Simulation summary

B2 PdCu [Pm-3m]
functional: PW91
⟨v<sub>F</sub>⟩: 4.021 10⁵ m/s
Voigt–Reuss–Hill shear modulus: 41.87 GPa
E<sub>VRH</sub>: 115.2 GPa

L11 NiCu, (0001) in-plane biaxial strain of -2.4%
functional: DFT (PBEsol)
⟨v<sub>F</sub>⟩: 3.769 10⁵ m/s
elastic strain energy: 18.90 meV per atom
direction-averaged in-plane stress σ<sub>ip</sub> (positive for tension): -11.27 GPa

NbN (niobium nitride) [P6<sub>3</sub>/mmc], same cell size and shape as ZrN
functional: DFT (LDA)
remark: doubtful
⟨v<sub>F</sub>⟩: 4.572 10⁵ m/s

AuSbSe<sub>2</sub> [P4mm]
functional: r2SCAN+D3(BJ)
⟨v<sub>F</sub>⟩: 9.994 10⁵ m/s

L1₂-ordered Pt<sub>3</sub>Ag
functional: DFT (PBEsol)
remark: doubtful
⟨v<sub>F</sub>⟩: 4.009 10⁵ m/s

intermetallic AuIn [Cmmm], 6 GPa
functional: DFT (PBE)
remark: doubtful
⟨v<sub>F</sub>⟩: 13.33 10⁵ m/s

intermetallic AgCu<sub>2</sub>In [P3m1]
functional: DFT (PBEsol)
⟨v<sub>F</sub>⟩: 9.311 10⁵ m/s

CsCl-type TiRu
functional: DFT (PBE)
remark: doubtful
⟨v<sub>F</sub>⟩: 6.295 10⁵ m/s